First-principles data

Formula  Symmetry  Method  CsRbHCl–CsRbHBr mixing energy (R3m endmembers as reference) [meV atom⁻¹]
Cs3Rb3H3BrCl2  Cm  AM05  1.126